First-principles data

Task: estimate the PET-OMat-S (machine-learned potential) result for a (0001) slab of Pt2AuAg3 [P-3m1] (14.1 Å film).
Answer: surface energy 0.92 J/m2

Q: What does PBEsol+SOC give for a film, in (001) orientation, of ThC (about 8 Å thick, with Y for the outermost Th)?
A: The density of states within about 0.2 eV of the Fermi level is 0.540 states/eV per atom.

Task: estimate the DFT-PBEsol result for Fe2CoPt5Ni4 [P1].
Answer: density of states within about 0.4 eV of the Fermi level 1.053 states/eV per atom, spin polarisation near the Fermi level -45.27 %, largest spin moment on one atom 2.977 μB and energy of mixing from FePt3Ni2 and FeCo3Ni2 in the P-1 structure -5.198 meV/atom

Task: estimate the HSEsol result for a (001) slab of CuIn4 [P4/nbm] (5.8 Å film) (remark: doubtful).
Answer: work function 4.11 eV

Q: What does DFT-PBEsol give for a neutral Fe-on-Cr antisite in Ta2CrFe3 [R-3m] (24-atom cell)?
A: The density of states within about 0.4 eV of the Fermi level is 1.295 states/eV per atom, the spin polarisation near the Fermi level is -8.52 %, the net spin moment of the cell is 6.565 μB and the largest spin moment on one atom is 1.124 μB.

Task: estimate the vdW-DF-C09 result for a (100) slab of TaAsTe [Immm] (3.6 Å film).
Answer: work function 4.27 eV

Task: estimate the DFT-r2SCAN result for a neutral vanadium antisite on the Ta site (next to 3 Ta, 1 Ti and 12 V) in TiTa3V8 [P3m1] (36-atom cell).
Answer: density of states within about 0.4 eV of the Fermi level 1.242 states/eV per atom

Q: What does DFT-HSE06 give for Y_In (site 1 of 3) in In3GaAl3N7 [Cm] (1 in 6)?
A: The theoretical widest gap near the Fermi level is 2.282 eV and the theoretical gap between filled and empty levels is 2.282 eV.

Q: What does DFT-r2SCAN give for BaMn3O6 [C2/m] (remark: not the ground state)?
A: The lattice constant a is 20.76 Å, the lattice constant b is 3.971 Å and the lattice constant c is 5.664 Å.

Task: estimate the DFT-r2SCAN result for Ir_Rh (site 2 of 3) in Ca2RuRh3Si4 [P-4m2] (1 in 12).
Answer: density of states within about 0.4 eV of the Fermi level 0.357 states/eV per atom

Task: estimate the DD-r2SCANH result for Li3RuO4 [P2/c].
Answer: theoretical widest gap near the Fermi level 2.659 eV, theoretical gap between filled and empty levels 2.659 eV and largest spin moment on one atom 1.700 μB

Task: estimate the DFT-PBEsol result for Ta8Ru [I4/mmm].
Answer: density of states within about 0.2 eV of the Fermi level 0.993 states/eV per atom

Task: estimate the DFT-r2SCAN result for Y3Pd2Cd4 [C2/m].
Answer: mean distance from Pd to its 9 nearest neighbours 2.944 Å

Q: What does DFT-HSE06 give for the (110) surface of Mg4La2AuAg [Amm2] (4.0 Å film)?
A: The work function is 2.59 eV.

Q: What does DFT-HSE06 give for Zr5C4 [R-3m] (remark: doubtful: it includes the strain energy of another functional's geometry)?
A: The energy of formation is -0.93 eV/atom.

Task: estimate the PET-OMAD-S (machine-learned potential) result for neutral Ru_Pt in Ru2PtAg [Cm] (36-atom cell, from the pure elements).
Answer: defect formation energy 0.62 eV

Task: estimate the DFT-HSE06 result for Sn_Ga in SrGaSiH [P3m1] (1 in 9) (remark: doubtful: it includes the strain energy of another functional's geometry).
Answer: substitution energy 1.56 eV

Q: What does AM05 give for Mo2V3Co [R-3m]?
A: The volume is 13.3 Å³/atom.

Q: What does DFT-HSE06 give for Lu_Y in Y2RuNi [P4/mmm] (1 in 16)?
A: The density of states within about 0.4 eV of the Fermi level is 0.331 states/eV per atom.

Q: What does DFT-r2SCAN give for C_Si (site 2 of 4) in HfTi4Mo3Si8 [Pmm2] (1 in 16)?
A: The substitution energy is 0.74 eV.

Q: What does DFT-r2SCAN give for MgZn3Bi2Sb2N8 [P1]?
A: The energy of mixing from Mg2BiSbN4 and Zn2BiSbN4 in the Pmn21 structure is 1.283 meV/atom.

Q: What does TASK give for ordered Hf0.5Ti0.5GeSe4 [I-4]?
A: The density of states within about 0.4 eV of the Fermi level is 0.210 states/eV per atom.

Q: What does DFT-PBEsol give for Cu5Zn2Ga [I4/mmm]?
A: The volume is 12.2 Å³/atom.

Q: What does PET-MAD-S 1.6 (machine-learned potential) give for Y_La in La2Ru2CGe2 [C2/m] (1 in 8)?
A: The substitution energy is 0.01 eV.

Task: estimate the DFT-r2SCAN result for Cu_Ag in Pd2Au5Ag [Pbam] (1 in 4).
Answer: substitution energy 0.14 eV

Q: What does DFT-PBEsol give for Co2PtNi2 [I4/mmm]?
A: The net moment is 0.98 μB/atom.

Task: estimate the r2SCAN+D3(BJ)-ATM+SOC result for the (100) surface of Ta2RuPt [I4/mmm] (6.1 Å film).
Answer: surface energy 3.18 J/m2

Task: estimate the DFT-HSE06 result for neutral v_Rh in ZrRhZnIn [F-43m] (32-atom cell).
Answer: density of states within about 0.4 eV of the Fermi level 0.295 states/eV per atom

Task: estimate the DFT-PBEsol result for Al6PAs3Sb2 [Pm].
Answer: energy of formation -0.32 eV/atom

Q: What does DFT-r2SCAN give for neutral Zn_Au in Ba4Rh2AuZn [P-6m2] (32-atom cell, from the pure elements)?
A: The defect formation energy is 0.13 eV.

Task: estimate the PET-OMat-S+D3(BJ) (machine-learned potential) result for neutral N_i in Ba6Sr2Pd [Fm-3m] (36-atom cell, from the pure elements).
Answer: defect formation energy -1.19 eV

Q: What does SevenNet-0 (machine-learned potential) give for the (10-10) surface of hR24-WB3 [R-3m] (6.0 Å film)?
A: The surface energy is 2.82 J/m2.